{"formula": "Ga₄ON₃", "sg": "P4̄3m, no. 215", "case": "(221) facet", "xc": "r2SCAN", "surface formation energy [J/m^2]": 0.7}
{"formula": "BeSiSb₂", "sg": "I4̄2d, no. 122", "case": "(001) facet", "xc": "r2SCAN+rVV10", "surface formation energy [J/m^2]": 1.1}
{"formula": "alpha-SnSe", "case": "(100) facet", "xc": "r2SCAN+rVV10", "surface formation energy [J/m^2]": 0.3}
{"formula": "Ba₂MgAsP", "sg": "Cmc2₁, no. 36", "case": "(021) facet", "xc": "r2SCAN+rVV10", "remark": "may be polar", "surface formation energy [J/m^2]": 0.8}
{"formula": "LuCuO₂", "sg": "P6₃/mmc, no. 194", "case": "(213̄0) facet", "xc": "r2SCAN", "surface formation energy [J/m^2]": 1.1}
{"formula": "TlYNi2O7", "sg": "Imma", "case": "(011) surface, no spin", "xc": "r2SCAN+U", "remark": "may be polar", "surface formation energy [J/m^2]": 1.3}
{"formula": "CaB₂C₁₆", "sg": "C2/m, no. 12", "case": "(001) facet", "xc": "r2SCAN", "surface formation energy [J/m^2]": 0.4}
{"formula": "C40 WAl₂", "case": "(112̄1) facet", "xc": "r2SCAN", "remark": "perhaps lowered by a distortion", "surface formation energy [J/m^2]": 1.6}